crystal & symmetry & theory & calculated E$_g$ [eV] \\
\hline
VSeI & P-3m1 & r2SCAN+rVV10 & 0.2 \\
Li2AgAs & P63/mmc & DFT (r2SCAN) & 0.0 \\